compound & symmetry & case & observed & method & remark & electron affinity [eV] \\
\hline
GeSn$_2$N$_4$ & P2$_1$/m & (010) slab, 6.6 Å film & - & DFT-PBEsol & - & 5.46 \\
YAlO$_3$ & R$\bar{3}$c & (11$\bar{2}$0) slab, 8.0 Å film & - & DFT-PBEsol & - & 2.68 \\
ZrSSe & P3m1 & sheet, 1 layer & - & rSCAN & doubtful & 5.19 \\
Ga5NP3As & Imm2 & (100) surface, 3.8 Å film & - & DFT (LDA) & - & 4.68 \\
NbMoReS$_6$ & Cm & two-dimensional crystal, 3 layers & - & PBE+D3(BJ) & doubtful & 4.47 \\
YTaO4 & P21 & (100) surface, 10.2 Å film & - & DFT-PBE & - & 3.78 \\
ordered Zn$_{0.5}$Hg$_{0.5}$S$_{0.5}$Te$_{0.5}$ & P3m1 & (11$\bar{2}$0) slab, 6.5 Å film & - & PBE+D3 & - & 3.82 \\
In$_2$Ga$_4$SeS$_5$ & - & two-dimensional crystal & - & DFT-PBE & - & 4.41 \\
In4GaSb5 & R3m & (11-20) surface, 9.3 Å film & - & PBE+D3(BJ) & - & 3.90 \\
ordered Hg$_{0.5}$Zn$_{0.5}$Se$_{0.5}$Te$_{0.5}$ & P3m1 & (11$\bar{2}$0) slab, 6.5 Å film & - & DFT-PBEsol & - & 4.15 \\
Si$_3$As$_3$N & P6$_3$/m & (0001) slab, 9.6 Å film & - & DFT-r2SCAN & - & 4.08 \\
In3GaSe4 & P21/m & sheet, 2 layers & - & PBEsol+D3 & - & 4.58 \\
CuPt-ordered GaP$_{0.5}$As$_{0.5}$ & - & (11$\bar{2}$0) slab, 8.0 Å film & - & RPBE & - & 3.68 \\
GaAl$_2$AsSb$_2$ & Imm2 & (100) slab, 4.2 Å film & - & DFT-PBEsol & - & 3.77 \\
Na2Te & - & (110) film, about 8 Å thick & - & DFT-PBE & - & 2.71 \\
corundum-type In2O3 & R-3c & (0001) surface, 9.7 Å film & In2O3 (Ia-3): electron affinity = 4.5 eV & PBEsol+D3(BJ) & - & 5.17 \\